Simulation summary

## a-Ga-Zn-O (cation ratio Ga:Zn = 1:5), O atom (bonded to 1 Ga and 2 Zn at 1.88 to 1.95 Å), defect-free, quenched sample 5
LAK on r2SCAN geometries results
remark: such values missed their lab check; a learned potential made the glass
electric quadrupole coupling constant C_Q of the O-17 nucleus: 4.34 MHz

## amorphous In-Ga oxide (In:Ga = 1:1), O atom (bonded to 3 In and 1 Ga; 2.76 Å from the defect) at an O vacancy holding one H (charge +1; as H on metal; the missing O was bonded to 2 In and 2 Ga; nearest metals Ga at 1.6 Å, In at 2.2 Å, In at 2.3 Å, Ga at 2.6 Å and Ga at 3.6 Å)
DFT-r2SCAN results
remark: such values missed their lab check; a learned potential made the glass
electric quadrupole coupling constant C_Q of the O-17 nucleus: -1.77 MHz
asymmetry ηQ of the quadrupole coupling tensor: 0.67

## a-In-Zn-O (cation ratio In:Zn = 1:2), O atom (bonded to 2 In and 2 Zn; 3.45 Å from the defect) at an O vacancy (charge 0; the missing O was bonded to 1 In and 3 Zn; nearest metals Zn at 1.6 Å, In at 1.6 Å, Zn at 2.2 Å, Zn at 2.8 Å and In at 3.3 Å)
DFT-r2SCAN results
remark: such values missed their lab check; a learned potential made the glass; it may ionize in a larger cell
electric quadrupole coupling constant C_Q of the O-17 nucleus: 1.59 MHz
asymmetry ηQ of the quadrupole coupling tensor: 0.52

## amorphous oxide with a metal composition of In:Ga:Zn = 2:1:2, O atom (bonded to 1 In, 2 Ga and 1 Zn; 2.65 Å from the defect) at an O vacancy holding one H (charge +1; as H on metal; the missing O was bonded to 2 In and 1 Zn; nearest metals In at 2.1 Å, Zn at 2.5 Å, Zn at 2.6 Å, In at 2.7 Å and Zn at 3.2 Å)
LAK on r2SCAN geometries results
remark: such values missed their lab check; a learned potential made the glass
electric quadrupole coupling constant C_Q of the O-17 nucleus: 1.97 MHz